First-principles data

Task: estimate the rVV10 result for SrSnO2 [P4mm].
Answer: hole mass (harmonic mean over directions) 0.699 m_e